abstraction WO₂Cl₂(g) + GeH₃(g) → WO₂Cl(g) + GeH₃Cl(g) by ωB97M-V//ωB97X-D3(BJ) -> Eckart κ(T) for the highest transition state at T = 100 °C 1, Eckart κ(T) for the highest transition state at T = 200 °C 1, Eckart κ(T) for the highest transition state at T = 300 °C 1, Eckart κ(T) for the highest transition state at T = 400 °C 1
Zr(N(CH₃)₂)4(g) + CH₃(g) → Zr(CH₃NCH₂)(N(CH₃)₂)3(g) + CH₄(g) by ωB97M-V//ωB97X-D3(BJ) -> Eckart κ(T) for the highest transition state at T = 100 °C 4.5, Eckart κ(T) for the highest transition state at T = 200 °C 2.4, Eckart κ(T) for the highest transition state at T = 300 °C 1.8, Eckart κ(T) for the highest transition state at T = 400 °C 1.5
the gas-phase abstraction Cu(P(CH3)3)Cp + Cl → Cu(P(CH2)(CH3)2)Cp + HCl by ωB97M-V//ωB97X-D3(BJ) -> Eckart κ(T) for the highest transition state at T = 100 °C 1, Eckart κ(T) for the highest transition state at T = 200 °C 1, Eckart κ(T) for the highest transition state at T = 300 °C 1, Eckart κ(T) for the highest transition state at T = 400 °C 1
gas-phase formation of GaH₂(CH₃) and AlH₂(CH₃) from GaH(CH₃)₂ and AlH₃ via ligand exchange by ωB97M-V//ωB97X-D3(BJ) -> Eckart κ(T) for the highest transition state at T = 100 °C 1, Eckart κ(T) for the highest transition state at T = 200 °C 1, Eckart κ(T) for the highest transition state at T = 300 °C 1, Eckart κ(T) for the highest transition state at T = 400 °C 1
gas-phase protolysis TiCpCl3 + N2H4 → Ti(NH2NH)Cl3 + CpH by ωB97M-V//ωB97X-D3(BJ) -> Eckart κ(T) for the highest transition state at T = 100 °C 3.6, Eckart κ(T) for the highest transition state at T = 200 °C 2.1, Eckart κ(T) for the highest transition state at T = 300 °C 1.6, Eckart κ(T) for the highest transition state at T = 400 °C 1.4
silyl-transfer reaction IrCl(CO)₃ + SiH₂Cl₂ → Ir(SiHCl₂)(CO)₃ + HCl in the gas phase by ωB97M-V//ωB97X-D3(BJ) -> Eckart κ(T) for the highest transition state at T = 100 °C 1.3, Eckart κ(T) for the highest transition state at T = 200 °C 1.2, Eckart κ(T) for the highest transition state at T = 300 °C 1.1, Eckart κ(T) for the highest transition state at T = 400 °C 1.1
gas-phase reaction Al(CH₃)F₂ + HF → AlF₃ + CH₄ by ωB97M-V//ωB97X-D3(BJ) -> Eckart κ(T) for the highest transition state at T = 100 °C 1, Eckart κ(T) for the highest transition state at T = 200 °C 1, Eckart κ(T) for the highest transition state at T = 300 °C 1, Eckart κ(T) for the highest transition state at T = 400 °C 1
gas-phase formation of WH₂Br₃ and BH₂Br from WHBr₄ and BH₃ via ligand exchange by ωB97M-V//ωB97X-D3(BJ) (ωB97X-V for some structures) -> Eckart κ(T) for the highest transition state at T = 100 °C 1, Eckart κ(T) for the highest transition state at T = 200 °C 1, Eckart κ(T) for the highest transition state at T = 300 °C 1, Eckart κ(T) for the highest transition state at T = 400 °C 1